First-principles data

- BeHg₂PbTe₄ (No. 160): SOGGA formation energy per atom -0.06 eV/atom